Simulation summary

At the r2SCAN with semicore states level, a Zn atom (bonded to 4 O at 1.90 to 2.02 Å) in amorphous GaZnO_x (Ga/Zn = 1/5) (quenched, defect-free, sample ID 1) (remark: such values missed their lab check; a learned potential made the glass) shows a ⁶⁷Zn NQCC (C_Q) of 18.2 MHz.
At the RPBE//r2SCAN+rVV10 level, the reaction Cl* + H* → HCl(g) (recombinative desorption) at two bonded surface atoms (Ge-Cl and Ge-H) on otherwise H-saturated Si(110) (1.25 nm² slab cell) (remark: not checked against measurements) shows a reaction energy to the separated products of 1.44 eV, a ΔE$_{r}$ to the adsorbed product state, prior to desorption of 1.55 eV and a desorption energy of the gaseous product of -0.11 eV.
According to r2SCAN+rVV10, a short-circuited metal-ferroelectric-metal stack of orthorhombic Pca2_1 ZrO$_{2}$(001) with SrO-terminated SrVO$_{3}$(001) on both sides (8 cation planes thick, cubic perovskite SrVO3 strained to fit the film, abrupt single-domain model, polarization counted from cubic fluorite) (remark: not checked against measurements; the electrode is strained by up to 6.3%; sensitive to spin) has an E$_{z}$ in the film (+z along the out-of-plane polarization) of 1.2 MV/cm.
At the r2SCAN+rVV10 level, the reaction Hf(NMe2)4 → C8H23HfN4* + H* (by C-H scission; Hf(NMe2)4 = tetrakis(dimethylamido)hafnium) at a full inhibitor layer of acetylacetone (enol) (bound by Hacac → C5H7O2* + ½ H2; 2.5 per nm²), less one molecule per cell, on bare ruthenium(0001) (lateral cell area: 1.57 nm²) (remark: not checked against measurements) shows an apparent activation energy relative to the separated reactants of -0.47 eV, an E$_{TS}$ − E$_{IS}$, with the adsorbed state as initial state (IS) of 0.58 eV, a ΔE$_{TS}$ = E$_{TS}$(with inhibitor) − E$_{TS}$(without inhibitor), best site on each surface of 3.10 eV and an energy of the adsorbed products relative to the separated reactants of -1.13 eV.
At the ωB97M-V//ωB97X-D3(BJ) level, the MnCl(CO)$_{2}$ + CO⁺ product channel in the gas-phase dissociation of MnCl(CO)$_{3}$⁺ (remark: not checked against measurements; far from the other functionals) shows a 0 K dissociation energy of 8.03 eV.
At the ωB97M-V//ωB97X-D3(BJ) level, electron attachment to an isolated ZrO(OH) molecule with dissociation into neutral ZrO and the OH⁻ anion (remark: not checked against measurements; a ground state's spin is unsure; spin-contaminated) shows a thermodynamic threshold (T = 0 K) of 3.40 eV.
According to r2SCAN-D4//PBE0-D3(BJ), the gas-phase reaction Cu(OMe) → CuH + HCHO (remark: not checked against measurements) has a ΔH‡_298K for a single step of 102.4 kJ/mol.
At the HISS level, a vacant O site ($\mathrm{Va_{O}}$) in m-HfO$_{2}$ (4-fold Hf-coordinated O site, mean distance 2.20 Å, total magnetic moment 1 μB for q = +1 and 0 μB for q = 0, metastable configuration for q = +1) (remark: such values missed their lab check) shows an emission FWHM at 0 K for electron capture in charge state +1 of 0.49 eV.
At the r2SCAN with HSE06 band edges level, a Sn substitutional on Ge ($\mathrm{Sn_{Ge}}$) in ordered Ge$_{0.25}$Si$_{0.75}$ (P-4m2, no. 115) (chemically ordered alloy, growth conditions giving the lowest formation energy, Δμ(Sn) = 0 eV, Δμ(Ge) = 0 eV with respect to elemental Sn and Ge) (remark: not checked against measurements) shows a formation energy at the VBM for charge state 0 of 0.58 eV and a formation energy (E$_{F}$ = E$_{g}$/2) of 0.58 eV.
At the r2SCAN-D4//ωB97X-D3(BJ) level, gaseous CI2 (name: diiodomethylene) (remark: this method's mean absolute error is over its lab check's limit) shows a VIE of 8.52 eV.
According to HISS, missing O atom with N added, near the boundary of amorphous SiO$_{2}$ on amorphous InGaZnO$_{4}$ (1.2 angstroms inside the InGaZnO$_{4}$ (amorphous) from interface 2) (remark: one site in one model; an unsure charge correction; not checked against measurements) has an energy gain on capture of a free N atom (positive if bound) without change of the charge state -1 of 6.03 eV.
At the optB88-vdW//rev-vdW-DF2 level, the step in which adsorbed RhF$_{6}$ and adsorbed H react to give adsorbed RhF$_{5}$ and adsorbed HF on Al/Rh-terminated RhAl(110) (remark: the same calculation in rev-vdW-DF2 missed its lab check; the surface itself rearranges; only an estimate, as no saddle converged; the top lies below the separated reactants or products) shows an E$_{act}$ vs. separately adsorbed reactants of -1.04 eV.
According to HSE06 on r2SCAN+rVV10 geometries, centrosymmetric orthorhombic (Pbcn) Hf$_{0.5}$Zr$_{0.5}$O$_{2}$ with Sc dopants on 6.25% and Ta dopants on 6.25% of the metal sites (zero stress, one Hf$_{14}$Zr$_{14}$Sc$_{2}$Ta$_{2}$O$_{64}$ special quasirandom structure (SQS)) (remark: not checked against measurements) has a highest occupied level relative to that of the polar Pca2_1 phase, aligned at the anions of -0.39 eV and an E$_{CBM}$ − E$_{CBM}$(polar Pca21 phase), aligned at the anions of 0.10 eV.
According to ωB97M-V/SMD//B3LYP-D4, the second intermediate in the aqueous cleavage of the Si-F bond of SiH3-F by water (3 further explicit waters, in pure water, associative path; at this point: adduct) has a Si(central)–F(leaving) Wiberg index of 0.42, an IAO atomic charge at the Si centre of 1.07 e, a partial charge on the leaving fluorine from intrinsic atomic orbital analysis of -0.70 e and a Wiberg bond index (WBI) for the new Si-O bond of 0.46.
According to r2SCAN+rVV10, B$_{2}$H$_{6}$ on an initially clean (010) face of NiSi, orthorhombic Pnma cell, shortest axis b (0.89 intact molecules per nm²) (remark: the thin slab distorts; the surface is metastable, as it has a lower form; at best metastable, as a reacted form is lower in r2SCAN+rVV10; a bond of the surface opens) has a minimum B-Ni distance between adsorbate B and surface Ni of 2.14 Å, a minimum H-Ni distance between adsorbate H and surface Ni of 1.58 Å and a maximum change in B–H bond length upon adsorption of 0.115 Å.
At the r2SCAN level, an O atom (bonded to 1 In, 2 Ga and 1 Zn at 1.94 to 2.25 Å) in amorphous indium gallium zinc oxide with an atomic ratio of In:Ga:Zn = 3:1:1 (quenched, defect-free, sample ID 1) (remark: such values missed their lab check; a learned potential made the glass) shows a ¹⁷O quadrupolar coupling constant C_Q of 1.53 MHz and a quadrupole asymmetry parameter η of 0.75.